Computed values

Pd2Si (Fm-3m); LAK; bulk modulus 145 GPa
Ge5 S7 Sn2 (C2/m); LDA; formation energy -0.40 eV per atom
gallium nitride, ultrathin sheet; revPBE+D3(BJ); mean electron effective mass 0.23 electron masses
HfTi3N2 (Amm2), +1% uniaxial strain along [010]; PBEsol; volume 12.9 Å³ per atom